First-principles data

formula & symmetry & system & theory & remark & result \\
\hline
cubic perovskite caesium cadmium fluoride & - & indium on the cadmium site, 1/8 substitution & PET-OMat-S (machine-learned potential) & - & substitution energy -0.55 eV \\
(110) In surface & No. 229 & 8.1 Å thick & LDA (VWN) & doubtful & density of states within about 0.2 eV of the Fermi level 0.553 states/eV per atom \\